Computed values

DFT (r2SCAN) gives chalcopyrite ZnSnP2 (I-42d) a strain at the best match to Si(001) that keeps its symmetry of 3.6 %, a strain at the best simple match to Si(001) that keeps its symmetry of 3.64 % and a strain at the best simple match to Si(001) of 3.6 %.

DFT (r2SCAN) predicts that tetragonal LaTlF4 (#123) has a strain at the best match to Si(001) that keeps its symmetry of 6.0 %, a smallest cell that fits Si(001) within 2% of 133 Å², a strain at the best simple match to Si(001) that keeps its symmetry of 6.0 % and a strain at the best simple match to Si(001) of 6.0 %.

DFT (r2SCAN) predicts that ZrSiO4 (I41/amd) has a strain at the best match to Si(001) that keeps its symmetry of 16.2 %, a smallest cell that fits Si(001) within 2% of 148 Å², a strain at the best simple match to Si(001) that keeps its symmetry of 16.2 % and a strain at the best simple match to Si(001) of 16.2 %.

DFT (r2SCAN) gives tetragonal Cu2SrS2 (#141) a strain at the best match to Si(001) that keeps its symmetry of 10.4 %, a smallest cell that fits Si(001) within 2% of 74 Å², a strain at the best simple match to Si(001) that keeps its symmetry of 10.4 % and a strain at the best simple match to Si(001) of 10.4 %.